First-principles data

Mg$_{8}$SiSn$_{3}$(111) surface (space group Pm$\bar{3}$m), film 7.7 angstroms in thickness | DFT (PBEsol) | E$_{vac}$ − E$_{VBM}$: 3.53 eV
Al$_{3}$Co$_{3}$Cu$_{2}$Ta (space group Amm2) | EAM (force field) (remark: doubtful: it relaxed to a cell whose proportions differ from the given one's by over 8%) | volume: 13.9 Å³ per atom
Cd$_{2}$MgSSe$_{2}$(100) surface (space group Cmc2$_{1}$), film 6.3 angstroms in thickness | r2SCAN+D4 | electron affinity: 3.75 eV
WSi$_{4}$C$_{5}$ (space group R3m), point defect $\mathrm{P_{C}}$ (site 1 of 5), 6.67% P-doped | GFN1-xTB (tight binding) (remark: doubtful: this method may have relaxed the cell to another structure than the given one) | density of states N(E) averaged over approximately E$_{F}$ ± 0.4 eV: 0.156 states/eV per atom
Ag$_{3}$RbS$_{2}$ (space group C2/m), point defect $\mathrm{As_{S}}$ (site 2 of 2), 1 out of 12 | HSE06 hybrid DFT | calculated maximum bandgap in the neighbourhood of the Fermi energy: 0.755 eV | calculated energy gap between occupied and unoccupied states: 0.000 eV
Cu$_{3}$ScY$_{2}$ (space group P4/mmm), point defect $\mathrm{V_{Sc}}^{0}$, pure-element reservoirs, 24-atom supercell | PET-OMat-S (machine-learned potential) | defect formation enthalpy ΔH$_{f}$: 2.36 eV
CuCo$_{2}$Ru(100) surface (space group I$\bar{4}$m2), film 3.5 angstroms in thickness | HSE06 hybrid DFT | calculated energy band gap: 0.00 eV
CuPt$_{3}$(110) surface (space group P4/mmm), film 9.7 angstroms in thickness | r2SCAN+SOC | work function: 5.48 eV
PtNb$_{5}$ (space group Cmmm) | r2SCAN meta-GGA | density of states N(E) averaged over approximately E$_{F}$ ± 0.4 eV: 0.824 states/eV per atom
Cu$_{2}$AgRu(11$\bar{2}$0) surface (space group P3m1), film 8.0 angstroms in thickness | DFT-LDA (remark: doubtful: it includes the strain energy of another functional's geometry) | specific surface energy: 2.09 J/m²
ZnTlLiSe$_{2}$ (space group C2/m), point defect $\mathrm{Tl_{Zn}}^{0}$, 30 atoms per supercell | SOGGA | calculated maximum bandgap in the neighbourhood of the Fermi energy: 0.712 eV | calculated energy gap between occupied and unoccupied states: 0.000 eV
Cu$_{5}$Mg(110) surface (space group C2/m), film 10.0 angstroms in thickness | HSE06 hybrid DFT | calculated energy band gap: 0.00 eV
Y$_{3}$Ca$_{3}$As$_{2}$PS$_{3}$ (space group Cm) | TASK | calculated energy band gap: 1.38 eV
Zn$_{3}$Ag$_{3}$Mg(10$\bar{1}$0) surface (space group P6$_{3}$/m), film 13.0 angstroms in thickness | r2SCAN meta-GGA | density of states N(E) averaged over approximately E$_{F}$ ± 0.2 eV: 0.285 states/eV per atom
Ru$_{5}$FeTi$_{3}$Si$_{3}$ (space group Imm2) | DFT (PBEsol) | G$_{Hill}$: 140.4 GPa | Hill Young's modulus E$_{H}$: 357.6 GPa | highest Γ-point phonon frequency of the simulation cell: 377.1 cm-1 | mixing enthalpy with respect to Fm$\bar{3}$m TiFe$_{2}$Si and Fm$\bar{3}$m TiRu$_{2}$Si: 18.23 meV/atom | Poisson's ratio (Voigt–Reuss–Hill average): 0.273 | longitudinal acoustic velocity (polycrystalline average): 7.261 km/s
CuRh$_{5}$ (space group P4/mmm) | HSEsol | calculated energy band gap: 0.00 eV
Sr$_{2}$P(11$\bar{2}$0) surface (space group R$\bar{3}$m), film 8.9 angstroms in thickness | HISS (remark: doubtful: the gap is so narrow that the bands may be crossed or inverted) | calculated energy band gap: 0.09 eV
Cu$_{12}$PdAg$_{19}$ (space group R3m) | r2SCAN meta-GGA | density of states N(E) averaged over approximately E$_{F}$ ± 0.4 eV: 0.266 states/eV per atom
PdSrP(100) surface (space group I4$_{1}$md), film 6.3 angstroms in thickness | r2SCAN+SOC (remark: doubtful: it includes the strain energy of another functional's geometry) | specific surface energy: 1.14 J/m²
TiZr$_{2}$GeO$_{8}$ (space group I$\bar{4}$), point defect $\mathrm{Zr_{i}}^{0}$, 24 atoms per supercell | B1WC | calculated maximum bandgap in the neighbourhood of the Fermi energy: 2.638 eV | calculated energy gap between occupied and unoccupied states: 1.708 eV | total magnetization of the cell: 0.000 μB | highest spin magnetic moment among all atomic sites: 0.847 μB
SnGe$_{2}$Si$_{4}$ (space group Imm2), point defect $\mathrm{V_{Sn}}^{0}$ (next to 2 Ge and 2 Si), pure-element reservoirs, 28-atom supercell | DFT-LDA (remark: doubtful: it includes the strain energy of another functional's geometry) | defect formation enthalpy ΔH$_{f}$: 2.77 eV
InCuTe$_{2}$ (space group I$\bar{4}$2d), point defect $\mathrm{Ga_{In}}$, 1 out of 8 | r2SCAN+SOC (remark: doubtful: it includes the strain energy of another functional's geometry) | ΔE$_{sub}$: 0.17 eV
CuKS(001) surface (space group Pnma), film 15.5 angstroms in thickness | r2SCAN+D3(BJ)-ATM | calculated energy band gap: 1.52 eV
HfTiCu (space group P4/nmm), (100) surface, 7.6 Å film | r2SCAN meta-GGA | calculated energy band gap: 0.00 eV
Ba$_{4}$As (space group I4/m), point defect $\mathrm{Eu_{Ba}}$, 1 out of 20 | HSE06 hybrid DFT (remark: doubtful: the cells may differ in a second way, such as a distortion that only some of them made, so their differences needn't come from the stated change) | density of states N(E) averaged over approximately E$_{F}$ ± 0.4 eV: 0.752 states/eV per atom
CaIr4Zn8 (space group I4/mmm), Au substituting for Ir, 25% Au | TPSS | density of states N(E) averaged over approximately E$_{F}$ ± 0.4 eV: 0.379 states/eV per atom
SnGeBi$_{4}$Te$_{8}$, point defect $\mathrm{Pb_{Bi}}$ (site 2 of 2) in a sheet, 1 out of 8 | r2SCAN meta-GGA (remark: doubtful) | ΔE$_{sub}$: 0.02 eV
MgK$_{2}$GeS$_{4}$(100) surface (space group I$\bar{4}$2m), film 11.4 angstroms in thickness | SevenNet-l3i5 (machine-learned potential) | specific surface energy: 0.17 J/m²
Ti$_{2}$ZrBa$_{3}$O$_{9}$ (space group Amm2), point defect $\mathrm{F_{O}}$ (next to 1 Ti), 1 out of 18 | DFT (PBEsol) (remark: doubtful) | ΔE$_{sub}$: -0.28 eV
RuBa$_{2}$N$_{2}$ (space group I4/mmm), point defect $\mathrm{Lu_{Ba}}$, 1 out of 10 | r2SCAN+D3(BJ)-ATM | ΔE$_{sub}$: -0.54 eV
Al$_{5}$NAs$_{4}$(010) surface (space group Cm), film 5.8 angstroms in thickness | DFT-LDA | E$_{vac}$ − E$_{VBM}$: 5.33 eV
ZrTa4C5 (space group I4/mmm), neutral Ta vacancy (site 1 of 2), 50-atom cell, from the pure elements | DFT (PBEsol) | defect formation enthalpy ΔH$_{f}$: 4.97 eV